According to rev-vdW-DF2, the reaction Ru(dmpd)2* → Ru(CH3C(CH)CHC(CH2)CH3)(dmpd)* + H* on Ru(10-15) (dmpd: 2,4-dimethylpentadienyl) (remark: this method puts whole depositions too far uphill) has a surface reaction energy ΔE, each adsorbate in its own cell of -1.51 eV. According to RPBE//r²SCAN+rVV10, the reaction N-H* + N-SiH2(NHtBu)* → (N)2SiH2* + tBuNH2 (later ligand exchange; following N-H* + SiH2(NHtBu)2 → N-SiH2(NHtBu)* + tBuNH2; the grafted Si is bonded to one NH of the surface) on β-Si<sub>3</sub>N<sub>4</sub> (0001) surface with NH<sub>2</sub> and NH densities of 6.0 and 6.0 nm⁻², respectively (slab model with a 1.50 nm² lateral cell) (remark: not checked against measurements) has an E<sub>rxn</sub> to fully separated products of 0.23 eV, an E<sub>rxn</sub>, adsorbed final state, no desorption of 0.39 eV and a desorption energy E<sub>des</sub> (gaseous product) of -0.16 eV. According to RPBE//rev-vdW-DF2, *HCHO → *HCO + *H on CH*-precovered Ir(111), 3.9 CH* nm⁻² (slab area 1.03 × 10⁻¹⁴ cm² per cell) (remark: not checked against measurements) has a surface reaction energy ΔE, each adsorbate in its own cell of -0.56 eV. According to rev-vdW-DF2//r²SCAN+rVV10, the reaction Mo(NtBu)2(NMe2)2 → Mo(NtBu)(NMe2)2* + NtBu* (Mo(NtBu)2(NMe2)2 = bis(tert-butylimido)bis(dimethylamido)molybdenum) at a full inhibitor layer of 3-hexyne (bound by hexyne → C6H9* + ½ H2; 3.3 per nm²), less one molecule per cell, on clean Mo(110) (1.54 nm² of surface per supercell) (remark: not checked against measurements; the inhibitors move aside, over an unknown barrier) has a reaction energy to the adsorbed products, relative to the separated reactants of 0.97 eV. According to HSE06-D3(BJ)//r²SCAN+rVV10, the reaction O-H* + MoCl5 → O-MoCl4* + HCl at a full inhibitor layer of butanethiol (bound by BuSH + OH* → C4H9S* + H2O; 3.1 per nm²) on amorphous Ta<sub>2</sub>O<sub>5</sub> with 4.7 OH/nm² (1.27 nm² of surface per supercell) (remark: not checked against measurements; one patch of a glass that a learned potential made; other bonds change too; the reference layer relaxed to a lower form; the slab has a lower form) has a reaction energy to the adsorbed products, relative to the separated reactants of -0.98 eV and an overall reaction energy, separated reactants to separated products of -0.85 eV. At the optB88-vdW//r²SCAN+rVV10 level, the reaction Ru(EtCp)(NC4H4) → RuC11H13N(H)* (in which the surface's O-H bond parts, with what it took from the surface in brackets; Ru(EtCp)(NC4H4) = (ethylcyclopentadienyl)(pyrrolyl)ruthenium) on amorphous TiO<sub>2</sub> with 4.1 OH/nm² (1.46 nm² of surface per supercell) (remark: not checked against measurements; one patch of a glass that a learned potential made) shows a reaction energy to the adsorbed products, relative to the separated reactants of -1.96 eV. At the rev-vdW-DF2 level, the reaction BCl* + H* → HCl* + B* on Ni(111) (remark: not checked against measurements) shows a surface reaction energy ΔE, each adsorbate in its own cell of 2.16 eV. According to rev-vdW-DF2, the fragmentation of adsorbed SiIN(CH<sub>3</sub>)<sub>2</sub> into N(CH<sub>3</sub>)<sub>2</sub> and SiI adspecies on Si-terminated t-MoSi<sub>2</sub>(112) (remark: not checked against measurements; the surface itself rearranges) has a surface reaction energy ΔE, each adsorbate in its own cell of 0.03 eV.